Simulation summary

| crystal | space group | case | functional | remark | surface energy [J/m²] |
|---|---|---|---|---|---|
| BaIn4Ge2 | P42/mnm | (001) surface, 6.7 Å film | r2SCAN | - | 0.43 |
| In2Te | C2/m | (001) surface, 12.4 Å film | optPBE-vdW | doubtful: it includes the strain energy of another functional's geometry | 0.06 |
| Cu$_3$Ni$_2$Mg (0001) | R$\bar{3}$m, rhombohedral | 12.5 Å thick film | r2SCAN | - | 1.25 |
| Ga$_5$N$_2$P$_2$As (100) | Imm2, orthorhombic | 5.5 Å thick film | PET-MAD-S 1.6+D3(BJ) (machine-learned potential) | - | 1.16 |
| TaMo | C2/m | (100) surface, 7.9 Å film | r2SCAN | - | 3.13 |
| RhZnLa$_2$O$_6$ (010) | P2$_1$/c, monoclinic | 11.3 Å thick film | SOGGA | doubtful: it includes the strain energy of another functional's geometry | 1.26 |
| GaNi$_4$Pt$_4$ (110) | I4/mmm, tetragonal | 11.1 Å thick film | PET-OMat-S (machine-learned potential) | - | 1.91 |
| WNbTa$_2$C$_4$ (110) | P4mm, tetragonal | 8.8 Å thick film | PET-OMAD-S (machine-learned potential) | - | 1.42 |
| WSc$_6$Sb$_2$ (10$\bar{1}$0) | P$\bar{6}$2m, hexagonal | 13.1 Å thick film | r²SCAN+SOC | doubtful: it includes the strain energy of another functional's geometry | 1.03 |
| InBiSe$_3$ (001) | Pnma, orthorhombic | 13.5 Å thick film | LDA | doubtful: it includes the strain energy of another functional's geometry | 0.16 |
| Zn$_2$HfSc (110) | Fm$\bar{3}$m, cubic | 9.3 Å thick film | LDA (VWN) | doubtful: it includes the strain energy of another functional's geometry | 1.77 |
| TiWO$_4$ (010) | P2$_1$2$_1$2, orthorhombic | 9.9 Å thick film | MACE-MPA-0 (machine-learned potential) | - | 0.96 |
| Sc$_3$CP (110) | Cmcm, orthorhombic | 13.3 Å thick film | optPBE-vdW | doubtful: it includes the strain energy of another functional's geometry | 1.76 |
| TiIrCoGe | I-4m2 | (100) surface, 3.8 Å film | PBEsol | - | 2.14 |
| Fe5Co3 | I4/mmm | (100) surface, 5.9 Å film | PET-OMat-S (machine-learned potential) | - | 2.43 |
| half-Heusler PdMgSb (110) | - | 11.1 Å thick film | PBEsol | - | 0.98 |
| Co5Pt6Ni | Immm | (001) surface, 11.3 Å film | r2SCAN | doubtful: it includes the strain energy of another functional's geometry | 2.12 |
| Mg5Bi | R32 | (10-10) surface, 9.6 Å film | r2SCAN | - | 0.61 |
| Ag$_2$K$_2$GeS$_4$ (001) | Fddd, orthorhombic | 20.7 Å thick film | LDA | doubtful: it includes the strain energy of another functional's geometry | 0.30 |
| perovskite CrYO$_3$ (001) | - | 10.4 Å thick film | PBEsol | not the ground state | 1.65 |
| Cu$_3$CoTi$_4$ (100) | I4mm, tetragonal | 6.4 Å thick film | PET-OMat-S (machine-learned potential) | - | 1.77 |
| HgBaKSb (110) | F$\bar{4}$3m, cubic | 11.6 Å thick film | r²SCAN+rVV10 | - | 0.48 |
| PdRh$_2$Si$_2$ (101) | P4/mbm, tetragonal | 10.3 Å thick film | HISS | doubtful: it includes the strain energy of another functional's geometry | 2.03 |
| Sc5Ag4Al | P4/mmm | (110) surface, 4.8 Å film | r2SCAN | - | 1.28 |
| GaPdMg (10$\bar{1}$0) | P$\bar{6}$2m, hexagonal | 14.9 Å thick film | HSEsol | doubtful: it includes the strain energy of another functional's geometry | 1.21 |
| InY$_2$La (100) | I$\bar{4}$m2, tetragonal | 9.5 Å thick film | rMS-RPBEl | doubtful: it includes the strain energy of another functional's geometry | 0.83 |
| CuCo$_3$ (11$\bar{2}$0) | R$\bar{3}$m, rhombohedral | 3.7 Å thick film | AM05 | doubtful: it includes the strain energy of another functional's geometry | 2.94 |
| UKF$_6$ (11$\bar{2}$0) | R$\bar{3}$, rhombohedral | 11.5 Å thick film | PET-OMat-S (machine-learned potential) | - | 0.03 |
| AlAg$_5$ (11$\bar{2}$0) | P$\bar{3}$m1, trigonal | 8.7 Å thick film | PBEsol | - | 1.19 |
| Pd$_7$Mn$_3$ (100) | C2/m, monoclinic | 20.3 Å thick film | HSE06 | not the ground state; doubtful: it includes the strain energy of another functional's geometry | 1.47 |
| Pt$_2$MnZr (100) | I$\bar{4}$m2, tetragonal | 5.9 Å thick film | PET-OMat-S (machine-learned potential) | - | 1.94 |
| NbMoPd4 | Pmmm | (110) surface, 9.0 Å film | PET-MAD-S 1.6 (machine-learned potential) | - | 1.88 |